Ga solute atom at an B lattice site, coherent TB on (111), in boron monoarsenide (F-43m) (rotational twin, 0 charge state, energy at its bulk site set to zero) was studied in r2SCAN (VASP) (remark: not checked against measurements), where its site energy (1.1 Å from the fault's middle towards the anion face, in hexagonal stacking) equals -0.097 eV, its site energy (1.7 Å from the fault's middle towards the cation face, in cubic stacking) equals -0.055 eV, its site energy (3.8 Å from the fault's middle towards the anion face, in cubic stacking) equals 0.012 eV, its site energy (4.5 Å from the fault's middle towards the cation face, in cubic stacking) equals 0.004 eV and its site energy (6.6 Å from the fault's middle towards the anion face, in cubic stacking) equals 0.000 eV.

Within r2SCAN+rVV10, the reaction O(surface) + 1/2 S2(g) → S(surface) + 1/2 O2(g) on initially clean monoclinic WO3(001) with 0.9 O atoms per nm² replaced by S (surface unit cell of 1.08 nm²) (remark: not checked against measurements) is found to have a mean reaction energy (from zero up to this coverage) of 1.78 eV.

Within r2SCAN + harmonic transition-state theory, a Si₂Ge≡Ge• centre near the SiO2/relaxed Si0.5Ge0.5(001) interface (0.9 Å into the Si0.5Ge0.5 from interface 1, total charge 0, reaction: Ge-H → H in one of that atom's back bonds) (remark: one path at one site in one model; the products have a lower arrangement; only H's modes are counted, with one too many at the saddle; no tunnelling; the same calculation in HSE06 missed its lab check) is found to have a kinetic isotope effect on the reverse rate, hydrogen over deuterium (at 125 °C) of 0.9 and a kinetic isotope effect on the reverse rate, hydrogen over deuterium (at 400 °C) of 1.0.

the reaction Pt(CO)2(thf)(g) + e⁻ → Pt(CO)2⁻(g) + THF(g) (thf: tetrahydrofuran) was studied in B2GP-PLYP-D3(BJ)//ωB97X-D3(BJ) (remark: not checked against measurements), where its thermochemical threshold energy at 0 K equals -0.49 eV.